Calculated properties

MgZn3Ge2O8 (space group R-3m)
functional: HSE06
remark: doubtful: it includes the strain energy of another functional's geometry
ΔH<sub>mix</sub> relative to Mg<sub>2</sub>GeO<sub>4</sub> (Fd-3m) and Zn<sub>2</sub>GeO<sub>4</sub> (Fd-3m): -2.391 meV per atom